Calculated properties

Ca2In2Bi3 (C2/m), (001) face, 10.5 Å thick by HSE06 → calculated E_gap 0.00 eV
Zn7Ga3 (P-1) by HSE06 → calculated E_gap 0.00 eV
In2VO5 (Cmcm), (010) face, 10.7 Å thick by HSE06 (remark: doubtful) → calculated E_gap 0.32 eV
Ni2In2Bi (P3m1) by PBEsol → calculated E_gap 0.00 eV